Calculated properties

At the PBE level, WNbGe2Si2 (space group P4mm) shows an electronic density of states near the Fermi level (within about 0.2 eV) of 0.273 states/eV per atom, a polarization-averaged intraband plasma energy of 3.688 eV, a ħω_p,ab of 4.233 eV, a Drude plasma energy ħω_p along the c axis of 2.227 eV, an orientationally averaged ρλ figure of merit of 21.47 10⁻¹⁶ Ω m² and a ρλ perpendicular to the c-axis of 16.42 10⁻¹⁶ Ω m².